First-principles data

DFT (PBEsol) run on (10-10) NiAs-type zirconium monotelluride surface (P6_3/mmc), 12.8-Å-thick slab finished: mean nearest-neighbour (NN) spacing = 2.835 Å, slab thickness between the outermost nuclei = 11.95 Å, closest atom–atom distance = 2.743 Å
DFT (PBEsol) run on Pt2Si (I4/mmm), Cu substituting for Pt, 1 in 16 finished: a-axis lattice constant = 3.900 Å, cell length c = 5.986 Å, average bond length at the dopant site (10 nearest neighbors) = 2.666 Å, volume change per atom = -0.465 %